Simulation summary

According to hybrid DFT (HSE06), the (010) surface of orthorhombic SrCuO2 (O termination above Sr, from the bulk band edges) has an electron affinity of 0.85 eV.
According to DFT (r2SCAN), the (10-10) surface of Ti4InGaN2 [P-6m2, No. 187] (In (out of Ti2In) termination above 2 Ti (out of Ti2Ga) and 2 N) has a work function of 3.84 eV.
At the DFT (r2SCAN) level, the (001) surface of Ca3Al2As4 [C2/c, No. 15] (a half-occupied layer of Ca termination above Al, from the bulk band edges) shows an ionization energy of 3.81 eV.
According to DFT (r2SCAN), the (100) surface of LaCo4B4 [P42/n, No. 86] (a half-occupied layer of La termination above Co) has a work function of 2.71 eV.
At the r2SCAN with HSE06 band edges level, a phosphorus substitutional on silicon in Ca4Al2Si2O11 [C2, No. 5] (in the growth that favours it most) shows a formation energy with Fermi level at valence band top (charge +1) of -2.79 eV, a formation energy with Fermi level at valence band top (charge -1) of 6.88 eV, a formation energy with Fermi level at valence band top (charge -2) of 12.37 eV and a formation energy with Fermi level at valence band top (charge -3) of 17.30 eV.
At the r2SCAN+rVV10 level, BaSr3Pd [Cmc21, No. 36] shows a volume of 47.1 Å³/atom.
At the r2SCAN with HSE06 band edges level, a vacant selenium site in Cu2BeSiSe4 [I-42m, No. 121] (in the growth that favours it most) shows a formation energy with Fermi level at valence band top (charge 0) of 2.03 eV and a formation energy with Fermi level at valence band top (charge -2) of 4.32 eV.
At the DFT (r2SCAN) level, Zn2TiO4 [P4322] shows a nearest neighbours (Ti–O) of 1.91 Å and a nearest neighbours (Zn–O) of 1.97 Å.